When the third intermediate in the aqueous cleavage of the Si-N bond of Si(OSiH3)2(NH2)-NHSiH3 (a cluster model of silicon oxynitride) by two HF (3 further explicit waters, etchant at 1 mol/L, its parts already together, associative path; at this point: adduct) is calculated with ωB97M-V/SMD//B3LYP-D4, the Si-N Wiberg bond order (bond to the leaving group) is 0.45, the intrinsic atomic orbital charge on the central Si is 1.85 e and the intrinsic atomic orbital charge on the leaving N is -0.92 e.
We ran ωB97M-V/SMD//B3LYP-D4 on the second intermediate in the aqueous cleavage of the Si-N bond of Si(NHSiH3)(NH2)2-NHSiH3 (a cluster model of silicon nitride) by two HF (3 further explicit waters, etchant at 1 mol/L, its parts already together, associative path; at this point: adduct) and found that its Si-N Wiberg bond order (bond to the leaving group) is 0.80, its intrinsic atomic orbital charge on the central Si is 1.78 e, its intrinsic atomic orbital charge on the leaving N is -1.17 e and its Si-F Wiberg bond order (new bond) is 0.46.